Simulation summary

formula, case, method, remark, result
"4H-SiC(000-1), with one H on each top C atom", "recoil ejection of CH from the surface, kick along the outward normal to the group CH as a whole, which has 3 C-Si bonds to the surface and whose C lies 1.10 Å below the highest atom, 0.98 nm² cell at 0 K", r²SCAN molecular dynamics, not checked against measurements, estimated kinetic energy of outward center-of-mass motion of escaped CH for a recoil of 11.87 eV 0.13 eV; estimated kinetic energy of outward center-of-mass motion of escaped CH for a recoil of 15.04 eV 3.85 eV
[WO(C2H2O3)(OH)2(H2O)] dissolved in water, "distorted octahedral, singlet, ligand bound by 1 alcohol O and 1 carboxyl O; ligand, in any protonation state: glycolate", ωB97M-V/SMD//B3LYP-D4 with no outer waters, -, IAO charge on W 2.12 e; intrinsic atomic orbital charge on the glycolate ligand -0.98 e; average IAO charge per hydroxide ligand -0.33 e; partial charge of the oxo oxygen in the intrinsic atomic orbital basis -0.61 e; net charge on the water ligand from IAO population analysis 0.14 e; net atomic charge of the most positive H from IAO population analysis 0.437 e
RuHCl(CO)3 adsorbed on Al-terminated RuAl(100), -, rev-vdW-DF2, "this method missed its lab check; some starts fell apart, so it may be short-lived", "energy of formation from Ru(s), CH4(g), H2O(g), HCl(g) and H2(g) 2.63 eV"
outward diffusion of F at the Si-terminated Mo3Si(110) surface, "1.5 F atoms/nm², from its most stable site up to 2.15 Å deep to that on the surface", r²SCAN+rVV10 + harmonic transition-state theory on rescaled rev-vdW-DF2 geometries and vibrations, not checked against measurements; the saddle leads to a state with a displaced host atom, log₁₀ rate constant (s⁻¹) at 200 °C 10.8; log₁₀ rate constant (s⁻¹) at 300 °C 11.2; log₁₀ rate constant (s⁻¹) at 400 °C 11.5